DFT results

- substrate-free HfO2 film with a thickness of 8 cation layers, cut parallel to the (011) plane of the polar Pca21 crystal, c as the polar axis, 3 O removed from each side per 37 Å² cell, 2 F added for every O removed: r2SCAN+rVV10 (remark: not checked against measurements) polar displacement at the film centre normalised to bulk, projected on the bulk polarisation direction 63 %, polar displacement of cations relative to anions at the film center, toward the positive surface 0.094 Å